Formula & Case & Functional & Remark & Ground-state QTAIM charge of F [e] & Final-state Bader charge of F, including the core-hole charge [e] & Number of electrons gained by the adsorbate on core-hole formation from Bader analysis, which overestimates the charge transfer \\
\hline
p(2×1)-O/Mo(110) (0.5 ML, threefold hollow) & F atom (bonded to Si, and to Mo of the surface) of intact adsorbed SiF4, coverage 0.89 per nm² & r2SCAN on r2SCAN+rVV10 geometries & partly dissociated, with a bond stretched by over 18%; at best metastable, as a reacted form is lower & -0.78 & -0.07 & 0.28 \\